Simulation summary

Crystal & Case & Functional & Remark & Result \\
\hline
clean W(110) surface & reaction HfI4 → HfI3* + I* at a full inhibitor layer of pyridine (bound by pyridine → C5H4N* + ½ H2; 4.7 per nm²), supercell area 1.48 nm², p_gas = 10 Pa & transition-state theory on rev-vdW-DF2//r²SCAN+rVV10 & not checked against measurements; from a constrained structure, not a true saddle; the inhibitors move aside, over an unknown barrier; with estimated vibrations & k_B T² d ln k/dT for the reaction from the adsorbed state at 250 °C 0.74 eV; log10 of the first-order rate constant for reaction of the adsorbed species, in s⁻¹, at 250 °C 5.0; lg(k_rev/s⁻¹), T = 250 °C 12.3; log10 of forward reaction events per site per second at 250 °C, disregarding the reverse reaction -5.8 \\
Si(100)-(2×1), with one Cl on each dimer atom & one impact of a neutral 50 eV Ar atom, incident along the normal, aimed at a point 0.1 Å from the highest atom, which is Cl, on a line that passes 0.10 Å from Cl 1.9 Å above the top and 0.67 Å from Si at the top, slab at 0 K, at the moment of the greatest force on the projectile & r²SCAN & not checked against measurements; one trajectory, not a mean & P.E. w.r.t. the resting slab and a non-interacting projectile 26.52 eV \\
SiCl3N(CH3)2/TiSi(210) adsorption system (Si-terminated surface, crystal axes chosen so that b < c < a) & - & detailed balance with unit sticking on r²SCAN+rVV10//rev-vdW-DF2 & the same calculation in rev-vdW-DF2 missed its lab check on binding energies & log10(k_des/s⁻¹) at 200 °C 8.4; log10(k_des/s⁻¹) at 300 °C 9.9; log10(k_des/s⁻¹) at 400 °C 11.0 \\
amorphous indium gallium zinc oxide with an atomic ratio of In:Ga:Zn = 1:3:2 & O atom (bonded to 1 In, 1 Ga and 2 Zn; 2.46 Å from the defect) at an O vacancy holding one H (charge +1; as H on metal; the missing O was bonded to 3 Ga and 1 Zn; nearest metals Ga at 1.8 Å, Ga at 2.2 Å, Ga at 2.3 Å, Zn at 2.3 Å and Ga at 2.9 Å) & HSE06 on r²SCAN geometries & such values missed their lab check; a learned potential made the glass; the sign means little, as η is near 1 & ¹⁷O quadrupole coupling constant (C_Q) -2.12 MHz \\
polar dissociation of an isolated InH2(NH3) molecule to InH2⁻ and NH3⁺ by electron impact & - & PBE0-D3(BJ)//ωB97X-D3(BJ) & not checked against measurements & thermodynamic threshold energy at 0 K 9.29 eV \\
m-HfO2 & La dopant on a Hf site (LaHf), charge 0, spin 1/2, about C1 symmetry, nucleus: Hf with 7 O at 2.00 to 2.30 Å, 2.1 Å from the atom with the most spin & DD-PBE0 on HSE06 geometries & the isotropic part lacks core polarization & isotropic hyperfine coupling constant of ¹⁷⁷Hf -22.7 MHz; dipolar ¹⁷⁷Hf hyperfine coupling constant T (A∥ = a_iso + 2T) -1.09 MHz \\
a-GaZnO (Ga:Zn = 1:5) & O atom (bonded to 4 Zn at 1.91 to 2.02 Å) (the higher in coupling of 2 such), quenched, defect-free, sample ID 2 & HSE06 on r²SCAN geometries & such values missed their lab check; a learned potential made the glass & ¹⁷O quadrupole coupling constant (C_Q) -1.65 MHz \\
low-density amorphous structure of InGaZnO4 at 4.75 grams per cubic centimetre & O atom (of a hydroxyl; neighbours Ga at 1.97 Å (which has 4 O), In at 2.14 Å (5 O), Zn at 2.47 Å (4 O); H at 0.981 Å; 0.98 Å from the defect) at interstitial H (charge +1; as a hydroxyl; nearest metals Ga at 2.4 Å, In at 2.7 Å, Zn at 2.9 Å, In at 2.9 Å and Zn at 3.2 Å) & HSE06 ΔSCF on r²SCAN geometries & a learned potential made the glass; without the cell's charged background, about 0.2 eV higher per unit of positive charge & O 1s binding energy relative to the average for oxygen in the defect-free film 2.11 eV \\
OH-terminated amorphous SiO2 (4.1 OH nm⁻²) & reaction APTES → SiC9H23NO3(H)* (in which the surface's O-H bond parts, with what it took from the surface in brackets; APTES = (3-aminopropyl)triethoxysilane), supercell area 1.45 nm², p_gas = 10 Pa & transition-state theory on rev-vdW-DF2//r²SCAN+rVV10 & this method missed its lab check on sticking probabilities; no saddle was found; one patch of a glass that a learned potential made; the slab has a lower form & log10 of forward reaction events per site per second at 250 °C, disregarding the reverse reaction 4.2 \\
interstitial B at the Σ5 (310)[001] symmetric tilt grain boundary in bcc Mo & one B atom per 0.31 nm² of boundary, pulled along its normal at 0 K with the lateral lattice held, 52-site bicrystal 5.2 Å across at its narrowest with boundaries 13 Å apart, strain counted from the clean bicrystal's length, tension positive & r²SCAN & not fully relaxed & σ_n at ε = 15.75% 21.7 GPa; σ_n at ε = 16.5% 22.0 GPa; σ_n at ε = 18% 21.6 GPa \\
cuprostibite (Cu2Sb) & (001)-oriented single crystal, current direction [100], completely diffuse boundary scattering at the surfaces & r²SCAN + a Boltzmann size-effect model & not checked against measurements; its bulk resistivity comes from a calculation that missed its lab check & square-wire resistivity at 295 K and 5 nm linewidth 29.3 micro-ohm cm; square-wire resistivity at 295 K and 10 nm linewidth 18.9 micro-ohm cm; square-wire resistivity at 295 K and 20 nm linewidth 13.5 micro-ohm cm \\
gas-phase ion-pair formation e⁻ + SiMe3(NiPr2) → SiMe2(NiPr2)⁺ + CH3⁻ + e⁻ & - & r²SCAN-D4//ωB97X-D3(BJ) & not checked against measurements & thermodynamic threshold energy at 0 K 8.93 eV \\